First-principles data

r2SCAN gives Al5P3O3 (space group #25) a computed band gap Eg of 1.10 eV.
PBEsol predicts that Mg2STe (space group #156) (biaxially strained by +2.25% in the (0001) plane) has a computed band gap Eg of 1.56 eV.
DD-r2SCANH predicts that AlInO2 (space group #107) (uniaxially strained by +2% along [110], zero transverse strain) has a computed band gap Eg of 4.12 eV.
HSE06 predicts that IrAg7 (space group Fm-3m) (+3% biaxial strain in the (001) plane) has a computed band gap Eg of 0.00 eV.
mBJ gives KRb3Cl4F4 (space group #38) ([001], [100] shear strain component = +3.6%) a computed band gap Eg of 4.35 eV.
PBEsol predicts that Au4CuGa (space group Cmmm) has a computed band gap Eg of 0.00 eV.
HSE06 predicts that Zr3SnO (space group #221) has a computed band gap Eg of 0.00 eV.
HISS gives SnGeSeTe (space group #160) ((0001) plane strained biaxially by +3%, remaining dimensions unchanged) a computed band gap Eg of 1.00 eV.
AM05 gives ZrNi3Si2 (space group #191) a computed band gap Eg of 0.00 eV.
LDA gives Mg4Zn2S4TeSe (space group #8) ([001], [010] shear strain component = +1.5%) a computed band gap Eg of 2.45 eV.
HISS+SOC predicts that TiMnRhSn (space group F-43m) has a computed band gap Eg of 0.94 eV.
PBEsol gives Ba2AuAs (space group R-3m) a computed band gap Eg of 0.58 eV.